Computed values

r²SCAN+rVV10 run on wurtzite InP (P63mc) finished: mean phonon frequency ⟨ω⟩ for In atoms = 122 cm-1, mean phonon frequency ⟨ω⟩ for P atoms = 292 cm-1
r2SCAN run on MgCa2F6 (P4_2/mnm) finished: mean phonon frequency ⟨ω⟩ for Ca atoms = 240 cm-1, mean phonon frequency ⟨ω⟩ for Mg atoms = 334 cm-1, mean phonon frequency ⟨ω⟩ for F atoms = 269 cm-1
r²SCAN+U run on VSnCa2O6 (P2_1/c) finished: mean phonon frequency ⟨ω⟩ for Ca atoms = 215 cm-1, mean phonon frequency ⟨ω⟩ for Sn atoms = 216 cm-1, mean phonon frequency ⟨ω⟩ for V atoms = 312 cm-1, mean phonon frequency ⟨ω⟩ for O atoms = 417 cm-1
r2SCAN run on Ag3P2O7 (Imma) finished: average phonon wavenumber = 410 cm-1, Debye temperature from the first moment of the phonon density of states = 786 K, width of the widest forbidden frequency range between phonon bands = 170 cm-1, vibrational zero-point energy = 76.2 meV/atom, cv at 298 K = 0.429 kJ/(kg K)
r²SCAN+rVV10 run on rubidium calcium bromide (Pnma) finished: mean phonon frequency ⟨ω⟩ for Rb atoms = 65 cm-1, mean phonon frequency ⟨ω⟩ for Ca atoms = 182 cm-1, mean phonon frequency ⟨ω⟩ for Br atoms = 85 cm-1
r²SCAN+rVV10 run on Bi2MgSrNa2 (Pmc2_1) finished: mean phonon frequency ⟨ω⟩ for Na atoms = 129 cm-1, mean phonon frequency ⟨ω⟩ for Sr atoms = 104 cm-1, mean phonon frequency ⟨ω⟩ for Mg atoms = 195 cm-1, mean phonon frequency ⟨ω⟩ for Bi atoms = 67 cm-1
r2SCAN run on ZrMgN2 (Pnma) finished: mean phonon frequency ⟨ω⟩ for Mg atoms = 309 cm-1, mean phonon frequency ⟨ω⟩ for Zr atoms = 231 cm-1, mean phonon frequency ⟨ω⟩ for N atoms = 500 cm-1
r2SCAN run on LaCuOSe (P4/nmm) finished: mean phonon frequency ⟨ω⟩ for La atoms = 134 cm-1, mean phonon frequency ⟨ω⟩ for Cu atoms = 87 cm-1, mean phonon frequency ⟨ω⟩ for O atoms = 373 cm-1, mean phonon frequency ⟨ω⟩ for Se atoms = 138 cm-1
r2SCAN run on Ba4SrO5 (I4/m) finished: mean phonon frequency ⟨ω⟩ for Ba atoms = 96 cm-1, mean phonon frequency ⟨ω⟩ for Sr atoms = 126 cm-1, mean phonon frequency ⟨ω⟩ for O atoms = 238 cm-1
r2SCAN run on MgRb4F6 (R-3c) finished: mean phonon frequency ⟨ω⟩ for Rb atoms = 88 cm-1, mean phonon frequency ⟨ω⟩ for Mg atoms = 335 cm-1, mean phonon frequency ⟨ω⟩ for F atoms = 231 cm-1
r2SCAN run on Ho2O2Se (P-3m1) finished: mean phonon frequency ⟨ω⟩ for Ho atoms = 137 cm-1, mean phonon frequency ⟨ω⟩ for O atoms = 417 cm-1, mean phonon frequency ⟨ω⟩ for Se atoms = 156 cm-1
r2SCAN run on Sc2Se3 (C2/m) finished: mean phonon frequency ⟨ω⟩ for Sc atoms = 197 cm-1, mean phonon frequency ⟨ω⟩ for Se atoms = 142 cm-1